First-principles data

Formula	Symmetry	Theory	Result
Ca2Mg3Ga2	C2/m	DFT (r2SCAN)	interband ε2 (0.5 eV) 68; interband ε2 (0.75 eV) 41; interband ε2 (1 eV) 39; interband ε2 (1.25 eV) 31; interband ε2 (1.5 eV) 26; interband ε2 (2 eV) 15
monoclinic Nb2PtSe2S4	C2/m, no. 12	r²SCAN+rVV10	permittivity at 633 nm (ε1) 12; permittivity at 633 nm (ε2) 5.6
cubic VMnFeCo	F-43m, no. 216	DFT (r2SCAN)	permittivity at 633 nm (ε1) 10; permittivity at 633 nm (ε2) 29
trigonal Rb3Ag2CeCl9	P-3m1, no. 164	r²SCAN+rVV10	magnetic moment 0.00 μB per atom